With DD-PBE0, we obtain for the chlorine-on-oxygen substitutional defect in InGaZnO4 (amorphous, 3 K/ps cooling) (O site with bonds of 1.85 Å to Ga, 1.96 Å to Zn, and 2.16 and 2.38 Å to In before substitution) (remark: a learned potential made the glass; not checked against measurements; one site in one model) an E_CBM - E(−1/+1) of -0.35 eV. With ωB97M-V//r2SCAN+rVV10, we obtain for 1,3-diisopropylimidazol-2-ylidene adsorbed on methylated a-SiO2 (SiOCH model) with 2.8 Si-CH3 and 1.4 OH per nm² (supercell area of 1.45 nm²) (remark: not checked against measurements; one patch of a glass that a learned potential made; the slab may have a lower form) a molecular adsorption energy (negative if bound) of -0.96 eV. With r2SCAN + spin-orbit coupling + Boltzmann transport with a constant relaxation time, we obtain for LaNiGa2 (Cmmm) (r2SCAN cell and atomic positions, with b > c > a) (remark: the same calculation in r2SCAN missed its lab check on Hall coefficients for a constant mean free path; so anisotropic that a polycrystal's value can lie far from the mean) a low-field Hall coefficient R0 for H ∥ a at T = 295 K of -0.376 ×10⁻¹⁰ m³/C, an ordinary RH (B ∥ b, B → 0, 295 K) of 0.935 ×10⁻¹⁰ m³/C, a weak-field ordinary Hall constant at 295 K for a c-axis field (positive if hole-like) of 5.54 ×10⁻¹⁰ m³/C and a direction-averaged initial slope dρ_H/dB of the ordinary Hall resistivity at 295 K (negative if electron-like) of 2.03 ×10⁻¹⁰ m³/C. With optB88-vdW//r2SCAN+rVV10, we obtain for the reaction O-H* + MoO2Cl2 → O-MoO2Cl* + HCl at a full inhibitor layer of ethanol (bound by EtOH + OH* → C2H5O* + H2O; 4.5 per nm²), less one molecule per cell, on hydroxylated monoclinic ZrO2(-111) facet bearing 4.5 bridging OH groups per square nanometer (supercell area of 1.33 nm²) (remark: not checked against measurements; a higher saddle may lie on the way; an unconfirmed saddle) an ETS − E(separated reactants) of -1.63 eV, an activation barrier relative to the adsorbed state of 0.28 eV and an ETS(inhibited) − ETS(uninhibited), each at its best site of 0.23 eV.